At the r2SCAN+rVV10 level, a surface Ta atom (bonded to 5 N, and to C of the adsorbate; 0.5 Å below the adsorbate-free surface's top heavy atom) beside reacted acetic acid (split into C2H3O (on Ta) and OH (on Ta)) on clean, distorted cubic TaN(100) surface (at a coverage of 0.65/nm²) (remark: the thin slab distorts; the surface is metastable, as it has a lower form; other products may be lower) shows a minimum Ta–N bond length of 2.22 angstrom, a longest Ta-N bond distance of 2.36 angstrom and a r(Ta_surf–C_ads) of 2.20 angstrom.